ordered Sn0.2Ge0.8Se0.6Te0.4 (space group Cm, no. 8), neutral tellurium antisite on the germanium site (Te_Ge) (site 4 of 4), 30-atom cell, chemical potentials of the pure elements / HSE06 (remark: doubtful: it includes the strain energy of another functional's geometry) / formation energy 1.78 eV
MnAl intermetallic, (100)-oriented slab, film thickness ~8 Å, plane indexed on the ordered lattice, In replacing the outermost Al atoms / MS-PBEl / net magnetic moment 1.39 μB per atom
CaRhSi (calcium rhodium silicide) (space group P4/nmm, no. 129), substitutional indium impurity at the silicon site (In_Si), substitution level 1/8 / BEEF-vdW / density of states within about 0.4 eV of the Fermi level 0.536 states/eV per atom
Fe2CuAl3 intermetallic, (110)-oriented slab, about 8 Å thick, with gold in place of the outermost copper / HSE12s / density of states within about 0.2 eV of the Fermi level 0.181 states/eV per atom / spin polarisation near the Fermi level -8.21 % / largest spin moment on one atom 3.033 μB